With rev-vdW-DF2, we obtain for the reaction CH3C(CH2)C(CH3)CH3* → dmbd* + H* on Ru(10-11) (dmbd: 2,3-dimethylbutadiene) a C-H bond length in the transition state (breaking bond) of 1.43 Å, a magnitude of the TS imaginary frequency with the slab atoms held fixed of 638 cm^-1, a total net Bader charge of the adsorbed species in the TS geometry of -0.41 e and a ΔE$_{ZPE}$‡ for the forward reaction of -0.12 eV.

Calculations on CH$_2$C(C)O(a) → CHC(C)O(a) + H(a) on the Mo(111) facet with rev-vdW-DF2 yield a C-H bond length in the transition state (breaking bond) of 1.59 Å, a magnitude of the TS imaginary frequency with the slab atoms held fixed of 954 cm^-1, a total net Bader charge of the adsorbed species in the TS geometry of -2.25 e and a ΔE$_{ZPE}$‡ for the forward reaction of -0.18 eV.